La₄YAu₅(101) in P4/mmm (14.4 Å slab) was studied in r2SCAN meta-GGA, where its work function φ equals 3.27 eV.
Within rev-vdW-DF2, Mg₂PdAl(0001) in P6₃/mmc (4.3 Å slab) (remark: doubtful) is found to have a work function φ of 2.75 eV.
Within r2SCAN meta-GGA, Pt₅Pd₄(001) in Immm (5.8 Å slab) is found to have a work function φ of 5.53 eV.
Within DFT (PBEsol), PtAu₄Ag₄(100) in I4/mmm (8.5 Å slab) is found to have a work function φ of 4.55 eV.
YVGe(100) in P4/nmm (5.8 Å slab) was studied in r2SCAN meta-GGA (remark: doubtful), where its work function φ equals 3.51 eV.
Within r2SCAN+rVV10, the (100) surface of IrCo in Pnma (9.1 Å film) is found to have a work function φ of 5.07 eV.
Ti₂Ag₅(110) in I4/mmm (8.2 Å slab) was studied in DFT (PBEsol), where its work function φ equals 4.17 eV.
Hf₅In(110) in P4/mmm (6.6 Å slab) was studied in DFT (PBEsol), where its work function φ equals 4.02 eV.
Sc₆ZnAl₅(010) in Cmmm (7.1 Å slab) was studied in DFT (PBEsol), where its work function φ equals 4.13 eV.
Within HSE06 hybrid DFT, TiRhSi(100) in Pnma (6.2 Å slab) is found to have a work function φ of 3.12 eV.
Within r2SCAN+D3(BJ)-ATM, Pd₂PtSn₂(100) in Cmc2₁ (6.5 Å slab) is found to have a work function φ of 4.56 eV.
La₂SbO₂(100) in I4/mmm (8.0 Å slab) was studied in r2SCAN meta-GGA (remark: doubtful), where its work function φ equals 3.00 eV.
A (110)-cut slab of Nb₄W₃Mo₄ (slab thickness of about 9 Å, surface indexed in the ordered cell) was studied in DFT (PBEsol), where its work function φ equals 4.32 eV.
A (001)-cut slab of YS (ca. 11 Å thick) was studied in DFT (PBEsol), where its work function φ equals 2.46 eV.
The (11-20) surface of Au2SnBi in P-6m2 (8.9 Å film) was studied in HSE06 hybrid DFT, where its work function φ equals 4.39 eV.
Within optB88-vdW, the (11-20) surface of La2GaAl2Ge in P-6m2 (8.6 Å film) is found to have a work function φ of 3.56 eV.